First-principles data

LaCo$_2$AsN [Cmcm] | r²SCAN | maximum on-site magnetic moment 1.43 Bohr magnetons | μ$_{0M}$ 0.00 T | absolute DOS spin polarization at E$_F$ 0.00 % | energy by which FM order is favored over the best competing order -20 meV per magnetic atom
HfS$_3$ [P2$_1$/m] | HSE06 with spin-orbit coupling | E$_{inv}$ (HSE06, negative for inverted bands) 2.36 eV | HSE06 band gap including spin–orbit coupling 1.94 eV | HSE06 topological band gap 0.00 eV
hexagonal SmTaN₂ [P6₃/mmc, hexagonal] | r²SCAN | formation energy from the elements -1.48 eV atom⁻¹
ordered Zr$_{0.75}$Ti$_{0.25}$O$_2$ [Fmm2] | r2SCAN+rVV10 | formation energy from the elements -3.68 eV atom⁻¹